| compound | space group | system | method | remark | principal ²⁹Si hyperfine value (smallest in size) [MHz] | principal ²⁹Si hyperfine value (middle in size) [MHz] | principal ²⁹Si hyperfine value (largest in size) [MHz] |
|---|---|---|---|---|---|---|---|
| diamond cubic Si | Fd-3m | B_Si-Au_Si associate, charge +1, spin 1/2, about C3v symmetry, nucleus: Si with 4 Si at 2.35 to 2.38 Å, 6.2 Å from the atom with the most spin, mean of 3 alike | HSE06 hybrid DFT | sensitive to the k-mesh; the isotropic part lacks core polarization | -6.21 | -6.68 | -17.4 |
| beta-Si3N4 | - | Ti_i defect, charge +2, spin 1, about S6 symmetry, nucleus: Si with 4 N at 1.72 to 1.78 Å, 3.47 Å from the atom with the most spin, mean of 6 alike | HSE06 hybrid DFT | the isotropic part lacks core polarization | -4.17 | -4.29 | -5.65 |